Simulation summary

Crystal & Symmetry & Case & Theory & Average volume per atom [Å3/atom] \\
\hline
Na$_2$AgScF$_6$ & Fm$\bar{3}$m, no. 225 & - & PET-MAD-S 1.6 (machine-learned potential) & 16.1 \\
WHf$_2$SiO$_8$ & Pm, no. 6 & under 3 GPa & PBEsol & 10.8 \\
Cd6SSe5 & C2/m & - & PET-OMat-S (machine-learned potential) & 23.3 \\
HfMo$_4$N$_5$ & C2/m, no. 12 & - & SevenNet-l3i5 (machine-learned potential) & 10.9 \\